Computed values

We ran DD-PBE0 on HSE06 geometries on the chlorine–lithium complex (ClO–LiGa) in monoclinic Ga2O3 (charge +1, spin 1, on the Ga site with 4 O at a mean 1.84 Å and the O site with 3 Ga at a mean 1.91 Å, about Cs symmetry, nucleus: Ga with 4 O at 1.82 to 1.89 Å, 1.89 Å from the atom with the most spin, mean of 2 alike) (remark: the isotropic part lacks core polarization) and found that its ⁶⁹Ga isotropic hyperfine coupling is -36.3 MHz and its axial hyperfine coupling constant b of ⁶⁹Ga (with A∥ = a + 2b) is 0.63 MHz.
When a carbon-on-silicon antisite next to vanadium replacing silicon in 4H-SiC (P6_3mc, #186) (ground-state configuration in each charge state) is calculated with HSE06 (remark: not checked against measurements), the CTL (0/-1) referenced to the valence band edge, cell volume changed hydrostatically by -1.5% is 2.106 eV, the CTL (0/-1) referenced to the valence band edge, cell volume changed hydrostatically by +1.5% is 1.997 eV, the CTL (0/-1) referenced to the valence band edge, -2% in-plane biaxial strain on (001) is 2.115 eV, the CTL (0/-1) referenced to the valence band edge, +2% in-plane biaxial strain on (001) is 1.818 eV, the (0/-1) charge transition level above the VBM at -1% strain under uniaxial stress along [100], most favorable defect orientation is 2.013 eV and the (0/-1) charge transition level above the VBM at +1% strain under uniaxial stress along [100], most favorable defect orientation is 1.992 eV.
We ran LDA on PBEsol geometries on randomly placed Br atoms on Ru sites in Ru (P63/mmc) (6.2 per 100 lattice sites) and found that its N(E_F) is 0.86 states/(eV atom).
When a lone Sn adatom on pristine Si(100) (asymmetric dimers, p(2×2) periodicity) is calculated with rev-vdW-DF2 (remark: the same calculation in r2SCAN+rVV10 missed its lab check on barriers; assumes that the spin changes freely along the path), the surface migration energy by the hopping mechanism, easiest direction is 0.499 eV.
We ran G0W0@ωB97X-D3(BJ)//ωB97X-D3(BJ) on gaseous HCO (name: formyl radical) (remark: not checked against measurements) and found that its binding energy of occupied level 1 counted down from the HOMO, degenerate levels counted once is 9.5 eV, its binding energy of occupied level 2 counted down from the HOMO, degenerate levels counted once is 14.3 eV, its binding energy of occupied level 3 counted down from the HOMO, degenerate levels counted once is 15.6 eV, its binding energy of occupied level 4 counted down from the HOMO, degenerate levels counted once is 15.8 eV, its binding energy of occupied level 5 counted down from the HOMO, degenerate levels counted once is 17.0 eV and its binding energy of occupied level 6 counted down from the HOMO, degenerate levels counted once is 17.7 eV.
When the ligand transfer F* + HCOOH → HCOO* + HF, which hands HCOO to a top Zn atom (originally bonded to 5 F) on ZnF2(110) (in-plane supercell area: 1.65 nm2) is calculated with transition-state theory on r2SCAN+rVV10 (remark: this method missed its lab check on barriers; the products lie above the transition state), the log10 k_ads→TS (s⁻¹) at 150 °C, adsorbed state as reactant is 2.9, the log10 k_ads→TS (s⁻¹) at 250 °C, adsorbed state as reactant is 4.6 and the log10 k_ads→TS (s⁻¹) at 350 °C, adsorbed state as reactant is 5.7.
When B bound to the Si vacancy in TiSi2 (Cmcm, #63) (the lowest of the inequivalent Si sites, B next to 2 Si and 6 Ti, including the vacancy's formation, B taken from α-rhombohedral B, removed Si referred to the pure element) is calculated with r2SCAN+rVV10 on rescaled r2SCAN geometries (remark: not checked against measurements), the solution energy without ZPE correction is 0.35 eV.
We ran HISS + transition-state theory with a kT/h prefactor on an Ga3≡As• dangling bond near the HfO2/GaAs(110) interface (1.2 Å into the GaAs from interface 2, the lower (110) face of GaAs against HfO2, total charge +1, reaction: As-H → bare As + H in a nearby bond) (remark: one path at one site in one model; the bonds that change differ from those named; a carrier stays in the bands, so the reacting atoms have another charge; not checked against measurements) and found that its log10 k_f (k_f in s⁻¹, ZPE-corrected) at 125 °C is -6.8, its log10 k_f (k_f in s⁻¹, ZPE-corrected) at 400 °C is 1.5, its log10(k_rev/s⁻¹) with zero-point energy correction at 125 °C is -6.8 and its log10(k_rev/s⁻¹) with zero-point energy correction at 400 °C is 1.5.